Compound	Space group	System	Functional	Result
(110) bcc In surface	-	13.2 Å thick film	DFT (PBE)	density of states within about 0.2 eV of the Fermi level 0.565 states/eV per atom
Pd5Ni	P-3m1	-	DFT (PBE)	density of states within about 0.2 eV of the Fermi level 1.681 states/eV per atom; spin polarisation near the Fermi level -41.84 %; largest spin moment on one atom 0.962 μB